Simulation summary

We ran DFT-r2SCAN on In4PAs3 (P-43m) (+1.6% uniaxial strain along [111]) and found that its minimum optical phonon frequency ω_min at the Γ point (imaginary modes negative) is 56.65 1/cm. When tetragonal Sr6N2PSb (No. 123) is calculated with PET-OMat-S (machine-learned potential), the minimum optical phonon frequency ω_min at the Γ point (imaginary modes negative) is 26.76 1/cm.